DFT results

A substitutional Zn impurity at the Ga site next to a substitutional Mn impurity at the Ga site in gallium nitride (GaN) (charge -1, spin 2, about Cs symmetry, nucleus: Ga with 4 N at 1.91 to 1.96 Å, 3.17 Å from the atom with the most spin, mean of 2 alike) was studied in DD-PBE0 on HSE06 geometries (remark: the isotropic part lacks core polarization), where its isotropic ⁶⁹Ga hyperfine coupling a equals 26.3 MHz and its axial ⁶⁹Ga hyperfine coupling b (A∥ = a + 2b) equals 1.62 MHz.
A substitutional Os impurity at the Ga site in β-Ga₂O₃ in C2/m, No. 12 (charge +2, spin 3/2, on the Ga site with 6 O at a mean 2.00 Å, about Cs symmetry, nucleus: Ga with 4 O at 1.82 to 1.92 Å, 3.39 Å from the atom with the most spin) was studied in hybrid DFT (HSE06) (remark: the isotropic part lacks core polarization), where its isotropic ⁶⁹Ga hyperfine coupling a equals 9.43 MHz and its axial ⁶⁹Ga hyperfine coupling b (A∥ = a + 2b) equals 1.28 MHz.